DFT results

Q: What does DFT (PBEsol) give for MgFePd6 (space group I4mm)?
A: The cell volume per atom is 14.4 Å3/atom.